DFT results

Task: estimate the r2SCAN+D3(BJ) result for Sb substituting for Ge in KGeH3 (Pm) (1 in 6).
Answer: calculated maximum bandgap in the neighbourhood of the Fermi energy 1.865 eV and calculated E_LUMO − E_HOMO 0.578 eV

Q: What does HSE06 give for the (11-20) surface of TaVCrC2 (R3m) (4.5 Å film)?
A: The E_vac − EF is 3.79 eV.

Q: What does WC give for the (100) surface of WAlO₄ (No. 65) (6.3-Å-thick slab)?
A: The E_vac − EF is 6.92 eV.

Task: estimate the r²SCAN result for the (100) surface of LaRhNiGa₂ (No. 129) (6.4-Å-thick slab).
Answer: mean nearest-neighbor separation 2.519 Å, z_max − z_min of the slab's atomic positions 4.649 Å and min. internuclear distance 2.320 Å

Q: What does r2SCAN+SOC give for Sr₄Mg₅La (No. 123) (remark: doubtful: it includes the strain energy of another functional's geometry)?
A: The heat of formation is -0.06 eV atom⁻¹.

Task: estimate the PBEsol result for the (110) surface of SrCuGe (No. 109) (7.6-Å-thick slab).
Answer: E_vac − EF 3.42 eV

Q: What does r2SCAN+SOC give for Ir₂Si (No. 62)?
A: The density of states N(E) averaged over approximately EF ± 0.4 eV is 0.461 states/eV per atom.

Q: What does SCAN give for a Sn-for-In substitution (Sn_{In}) in ordered Sc₀.₇₅In₀.₂₅N (No. 139) (1/4 substitution) (remark: doubtful: it includes the strain energy of another functional's geometry)?
A: The energy of substitution is 0.88 eV.

Task: estimate the LDA result for the (112̄0) surface of Ga₃Al₂N₂As₃ (No. 160) (7.3-Å-thick slab) (remark: doubtful: it includes the strain energy of another functional's geometry).
Answer: surface energy σ 0.35 J/m²

Q: What does r²SCAN give for a neutral Ba vacancy in BaCaMgAu2 (I-4m2) (25-atom cell, from the pure elements)?
A: The E_f is 2.43 eV.

Q: What does rev-vdW-DF2 give for Zr₆GaBi₂ (No. 189) (remark: doubtful: it includes the strain energy of another functional's geometry)?
A: The heat of formation is -0.41 eV atom⁻¹.

Q: What does r²SCAN give for the (11-20) surface of Sn2AsTe (R-3m) (4.2 Å film)?
A: The surface energy σ is 0.23 J/m².